First-principles data

NiTiZn<sub>2</sub> (space group Fm-3m, No. 225)
functional: DFT-r2SCAN
density of states within about 0.2 eV of the Fermi level: 0.471 states/eV per atom
mean Fermi velocity: 2.989 10⁵ m/s

Ge<sub>2</sub>TiV (space group Pmmm, No. 47)
functional: DFT-PBEsol
density of states within about 0.2 eV of the Fermi level: 0.712 states/eV per atom
mean Fermi velocity: 3.744 10⁵ m/s
shear modulus (Hill average): 61.83 GPa
Young's modulus (Hill average): 162.2 GPa
Poisson's ratio (Hill average): 0.312
longitudinal speed of sound in a polycrystal: 5.731 km/s

Ag<sub>3</sub>Ni<sub>3</sub>Sn<sub>2</sub> (space group P-4m2, No. 115)
functional: DFT-r2SCAN
density of states within about 0.2 eV of the Fermi level: 0.490 states/eV per atom

TiWRu3Ni3 (space group Pmm2), +1.5% biaxial strain in the (100) plane
functional: DFT-PBE
density of states within about 0.2 eV of the Fermi level: 0.994 states/eV per atom
energy relative to the unstrained cell: 4.502 meV/atom
mean in-plane stress, positive in tension: 3.550 GPa

WMo4C5 (space group Amm2)
functional: BLYP
density of states within about 0.2 eV of the Fermi level: 0.206 states/eV per atom

AlNbRu<sub>6</sub> (space group P4/mmm, No. 123)
functional: vdW-DF2
density of states within about 0.2 eV of the Fermi level: 1.279 states/eV per atom

osbornite (NTi), ε_[001] = +1%, uniaxial
functional: DFT-PBE
density of states within about 0.2 eV of the Fermi level: 0.400 states/eV per atom
mean Fermi velocity: 7.334 10⁵ m/s
energy relative to the unstrained cell: 1.434 meV/atom
uniaxial stress, positive in tension: 4.946 GPa

Co<sub>3</sub>NiRu (space group R3m, No. 160), in the unit cell of FeCo<sub>3</sub>Ni
functional: DFT-r2SCAN
density of states within about 0.2 eV of the Fermi level: 0.925 states/eV per atom
spin polarisation near the Fermi level: -28.73 %
largest spin moment on one atom: 1.884 μB

AlRu<sub>3</sub> (space group Fm-3m, No. 225), 12 GPa
functional: DFT-PBEsol
density of states within about 0.2 eV of the Fermi level: 0.954 states/eV per atom
mean Fermi velocity: 2.227 10⁵ m/s
spin polarisation near the Fermi level: 0.45 %
largest spin moment on one atom: 0.729 μB

GdLaPd<sub>4</sub> (space group F-43m, No. 216)
functional: DFT-PBE
remark: doubtful
density of states within about 0.2 eV of the Fermi level: 0.436 states/eV per atom
spin polarisation near the Fermi level: -25.13 %

B2 CdGd, in the unit cell of CaCd
functional: DFT-PBEsol
remark: doubtful
density of states within about 0.2 eV of the Fermi level: 1.227 states/eV per atom
spin polarisation near the Fermi level: 2.09 %

Si<sub>4</sub>TaTi<sub>2</sub>Zr (space group Pmm2, No. 25), 3 GPa
functional: DFT-PBEsol
density of states within about 0.2 eV of the Fermi level: 0.544 states/eV per atom

Se<sub>4</sub>Te<sub>2</sub>Zr<sub>3</sub> (space group C2/m, No. 12), 1.5 GPa
functional: PBE+rVV10L
remark: doubtful
density of states within about 0.2 eV of the Fermi level: 0.159 states/eV per atom

GePt<sub>4</sub>V (space group P-6m2, No. 187), (0001)-plane biaxial strain: +2.4%, cell clamped out of plane
functional: LAK
remark: doubtful: the average over energy may be far from the value at the Fermi level itself, and can even change the other way
density of states within about 0.2 eV of the Fermi level: 0.810 states/eV per atom

Ge<sub>3</sub>Ni<sub>4</sub>Si (space group Pm, No. 6)
functional: DFT-PBEsol
density of states within about 0.2 eV of the Fermi level: 0.269 states/eV per atom

AuNiSn<sub>8</sub> (space group C222, No. 21), +2.4% equibiaxial strain in (100)
functional: DFT-PBEsol
density of states within about 0.2 eV of the Fermi level: 0.420 states/eV per atom
energy relative to the unstrained cell: 10.00 meV/atom
mean in-plane stress, positive in tension: 2.667 GPa

In3GaAsBi3 (space group Pmm2)
functional: SCAN
density of states within about 0.2 eV of the Fermi level: 0.109 states/eV per atom

face-centered cubic Au, 2.5 GPa
functional: RPBE
density of states within about 0.2 eV of the Fermi level: 0.285 states/eV per atom
mean Fermi velocity: 13.69 10⁵ m/s

ScP (space group Fm-3m), on the lattice of ScAs
functional: DFT-PBEsol
density of states within about 0.2 eV of the Fermi level: 0.130 states/eV per atom

Si<sub>4</sub>Ti<sub>3</sub>V (space group Pmmm, No. 47), +1% equibiaxial strain in (001)
functional: DFT-PBEsol
density of states within about 0.2 eV of the Fermi level: 0.645 states/eV per atom
energy relative to the unstrained cell: 1.793 meV/atom
mean in-plane stress, positive in tension: 1.808 GPa

CuIn (space group R-3m, No. 166)
functional: DFT-PBE
density of states within about 0.2 eV of the Fermi level: 0.374 states/eV per atom
mean Fermi velocity: 11.87 10⁵ m/s
energy relative to the P3m1 structure: -43.58 meV/atom

IrPdSi<sub>2</sub> (space group Pmc2<sub>1</sub>, No. 26), in the unit cell of IrNiSi<sub>2</sub>
functional: DFT-PBE
density of states within about 0.2 eV of the Fermi level: 0.233 states/eV per atom

N<sub>3</sub>TiV<sub>2</sub> (space group I4/mmm, No. 139)
functional: DFT-PBEsol
density of states within about 0.2 eV of the Fermi level: 0.707 states/eV per atom
shear modulus (Hill average): 168.2 GPa
Young's modulus (Hill average): 429.0 GPa
elastic constant C11: 578.9 GPa
elastic constant C12: 249.6 GPa
elastic constant C13: 154.2 GPa

ZnPtAs2 (space group R3m)
functional: LAK
density of states within about 0.2 eV of the Fermi level: 0.464 states/eV per atom
mean Fermi velocity: 6.131 10⁵ m/s

Ru<sub>2</sub>Si<sub>3</sub>WZr<sub>3</sub> (space group Amm2, No. 38), (001)-plane biaxial strain: +3%, cell clamped out of plane
functional: PW91
density of states within about 0.2 eV of the Fermi level: 0.432 states/eV per atom

hcp Cu (space group P6<sub>3</sub>/mmc, No. 194), +1% equibiaxial strain in (11-20)
functional: DFT-PBEsol
density of states within about 0.2 eV of the Fermi level: 0.326 states/eV per atom
mean Fermi velocity: 9.629 10⁵ m/s
energy relative to the unstrained cell: 0.712 meV/atom

V6GaSi (space group Pm-3), -3% biaxial strain in the (001) plane
functional: DFT-PBE
density of states within about 0.2 eV of the Fermi level: 1.293 states/eV per atom

C<sub>2</sub>I<sub>2</sub>LaY (space group Cm, No. 8)
functional: PBE+D3(BJ)
density of states within about 0.2 eV of the Fermi level: 0.297 states/eV per atom

B<sub>3</sub>N<sub>4</sub>Sb (space group Imm2, No. 44), in the unit cell of AlB<sub>3</sub>N<sub>4</sub>
functional: PBE+D3(BJ)
density of states within about 0.2 eV of the Fermi level: 0.342 states/eV per atom

B2 AlNi (space group Pm-3m, No. 221)
functional: WC
density of states within about 0.2 eV of the Fermi level: 0.413 states/eV per atom
mean Fermi velocity: 7.369 10⁵ m/s

GaS<sub>2</sub>Se<sub>2</sub>V (space group P-6m2, No. 187)
functional: r2SCAN+rVV10
density of states within about 0.2 eV of the Fermi level: 0.484 states/eV per atom
spin polarisation near the Fermi level: -46.71 %
largest spin moment on one atom: 1.123 μB

BiSe<sub>2</sub>TaTe<sub>2</sub>, isolated sheet
functional: DFT-PBE
remark: doubtful
density of states within about 0.2 eV of the Fermi level: 0.282 states/eV per atom